{"formula": "TaSi2", "sg": "P6222", "case": "off-center F on Si's site", "xc": "PBEsol + defect scattering theory", "remark": "not checked against measurements", "isotropic average of the dilute-limit defect resistivity per at.% [μΩ cm per at.%]": 51.4}
{"formula": "Ir monomer on W(100)", "xc": "transition-state theory on PBEsol with r2SCAN+rVV10's prefactor", "remark": "the same calculation in r2SCAN+rVV10 missed its lab check on barriers", "adatom hop rate per path along the second-easiest diffusion direction at 25 °C [s⁻¹]": 3.9e-16, "adatom hop rate per path along the second-easiest diffusion direction at 100 °C [s⁻¹]": 1.4e-10, "adatom hop rate per path along the second-easiest diffusion direction at 250 °C [s⁻¹]": 0.00031, "adatom hop rate per path along the second-easiest diffusion direction at 400 °C [s⁻¹]": 1.0}
{"formula": "α-cristobalite SiO₂(101) slab with single (Q3) silanols at a coverage of 4.9 nm⁻²", "case": "C atom (bonded to 3 H and C; one of 5 alike) of intact adsorbed Nb(OEt)5, θ = 0.61 nm⁻²", "xc": "HSE06 ΔSCF on r2SCAN+rVV10 geometries", "remark": "its lab check passed, but had no case like this", "C 1s binding energy (referenced to the vacuum level of the adsorbate-free surface, calibrated to one measured line) [eV]": 289.79}
{"formula": "pristine (0001) facet of Ru", "case": "ordered monolayer of the phosphonic acid C11H26NO3P (R-PO(OH)2 → RPO3H* + ½ H2, R = 11-aminoundecyl), packing density 3.97 molecules/nm², 1 per supercell", "xc": "rev-vdW-DF2", "remark": "this kind of calculation missed its lab check; such tilts were far too large", "tilt angle of the tails relative to the surface normal [degrees]": 46}
{"formula": "gaseous IrH(PF3)4", "case": "name: hydridotetrakis(trifluorophosphine)iridium", "xc": "ωB97M-V//ωB97X-D3(BJ)", "remark": "not checked against measurements", "vertical ionisation energy (VIE) [eV]": 9.45, "IE_ad [eV]": 8.26, "EA (adiabatic) [eV]": 0.79, "E(neutral) − E(anion) at the anion's equilibrium geometry [eV]": 3.74}
{"formula": "gas-phase dissociative ionization e⁻ + Sc(vinyl)Cl2 → Sc(vinyl)Cl + Cl⁺ + 2 e⁻", "xc": "ωB97M-V//ωB97X-D3(BJ)", "remark": "not checked against measurements", "thermochemical threshold at 0 K [eV]": 18.22}
{"formula": "N_O defect in a-In-Ga-Zn-O with a cation ratio of In:Ga:Zn = 2:2:1", "case": "at an O position whose bonds measured 1.82 and 1.86 Å to Ga and 1.95 Å to Zn before the defect was introduced", "xc": "HSE06", "remark": "a learned potential made the glass; not checked against measurements, and a related check on crystals missed; a single hole may be bound too weakly; one site in one model", "effective U of the defect [eV]": 0.84}
{"formula": "gaseous Mg(NH2)(NEt2)⁺", "case": "doublet, cation of: amido(diethylamido)magnesium", "xc": "ωB97X-D3(BJ)", "zero-point vibrational energy [eV]": 4.390}
{"formula": "hydrolytic Ge–Si cleavage facilitated by aqueous F⁻ in a GeH₂(SiH₃)-SiH₃ cluster representing SiGe", "case": "microsolvated by 3 additional H2O, c(etchant) = 1 mol/L, direct path without an adduct", "xc": "r2SCAN-D4/SMD//B3LYP-D4", "remark": "this method missed its lab check; in ωB97M-V/SMD it lies below a neighboring minimum, so is no barrier from that side", "Gibbs energy ΔG at 25 °C of transition state 2 (2 hydrogen transfers) referenced to infinitely separated reactants [kJ mol⁻¹]": 152.2}
{"formula": "pristine TiN(100)", "case": "reaction [C2H3O2]* + WF6 → F* + [C2H3O2]WF5* at a full inhibitor layer of acetic acid (bound by AcOH → C2H3O2* + ½ H2; 5.6 per nm²), 1.78 nm² periodic slab model", "xc": "r2SCAN+rVV10", "remark": "an unconfirmed saddle", "Bader charge of the reacting Ti atom at the transition state [e]": 2.06, "Bader charge of the reacting O atom at the transition state [e]": -1.23, "Bader charge of the reacting W atom at the transition state [e]": 3.18, "Bader charge of the reacting F atom at the transition state [e]": -0.70}
{"formula": "the gas-phase dissociative electron attachment e⁻ + FeH(CO)4 → FeH(CO)3⁻ + CO", "xc": "B2GP-PLYP-D3(BJ)//ωB97X-D3(BJ)", "remark": "not checked against measurements; the double hybrid and the other functionals disagree; a ground state's spin is unsure; spin-contaminated", "thermochemical threshold at 0 K [eV]": 1.24}
{"formula": "RhTe", "sg": "P63/mmc", "case": "(0001) top surface, current along [11-20], single crystal with fully diffuse surfaces", "xc": "r2SCAN + a Boltzmann size-effect model", "remark": "not checked against measurements; its bulk resistivity comes from a calculation that missed its lab check", "thin-film resistivity at 295 K and 5 nm thickness [micro-ohm cm]": 47.4, "thin-film resistivity at 295 K and 10 nm thickness [micro-ohm cm]": 37.0, "thin-film resistivity at 295 K and 20 nm thickness [micro-ohm cm]": 32.1}